Calculated properties

We ran HSE06-D3(BJ)//r²SCAN+rVV10 with a ωB97M-V cluster correction on the reaction O-GaMe2* + AcOH → O-GaMe(OAc)* + CH4 (co-reactant's ligand exchange; following O-H* + GaMe3 → O-GaMe2* + CH4; the grafted Ga is bonded to one O and one OH of the surface) on α-cristobalite SiO2(101) with 4.9 single silanols per nm² (1.63 nm² cell) (remark: r2SCAN+rVV10 missed its lab check on barriers) and found that its energy barrier relative to the adsorbed reactants is 0.89 eV, its barrier height measured from the separated reactants is -0.08 eV and its E_a,rev (from adsorbed products) is 1.07 eV.